Task: estimate the r2SCAN result for Sm2Ti2O5S2 in I4/mmm.
Answer: magnitude of C_Q(S) 1.96 MHz and frequency of the uppermost S NQR line 0.979 MHz